Simulation summary

With transition-state theory on optB88-vdW//r2SCAN+rVV10, we obtain for the reaction N-[C3H7Cl2Si]* + MoO2Cl2 → N-MoOCl2(O[C3H7Cl2Si])* at a full inhibitor layer of trichloro(propyl)silane (bound by Si(nPr)Cl3 + H* → SiC3H7Cl2* + HCl; 2.6 per nm²) on a-Si3N4 with 4.3 NH2/nm² and 4.3 NH/nm² (1.16 nm² cell, gas at 10 Pa) (remark: not checked against measurements; its edge-sharing tetrahedra may be unusually reactive; one patch of a glass that a learned potential made; the product can fall back, so it assumes a further step that takes 1 s; the slab has a lower form; the top may be a constrained point on the way into the layer; with estimated vibrations) a log10 of the net turnover frequency in s⁻¹ at 250 °C, neglecting competing reactions of -18.0, a log10 of the net turnover frequency in s⁻¹ at 400 °C, neglecting competing reactions of -14.1 and a log10 of the net turnover frequency in s⁻¹ at 550 °C, neglecting competing reactions of -12.3. With transition-state theory on optB88-vdW//r2SCAN+rVV10, we obtain for the reaction [CO2]H* + RuO4 → [CO2]ORuO2(OH)* at a full inhibitor layer of HCOOH (bound by HCOOH → CHO2* + ½ H2; 7.6 per nm²) on bare Ru(0001) slab (1.57 nm² cell, gas at 10 Pa) (remark: not checked against measurements; with estimated vibrations) a log10 of the net turnover frequency in s⁻¹ at 150 °C, neglecting competing reactions of -0.3, a log10 of the net turnover frequency in s⁻¹ at 250 °C, neglecting competing reactions of 0.7 and a log10 of the net turnover frequency in s⁻¹ at 350 °C, neglecting competing reactions of 0.6.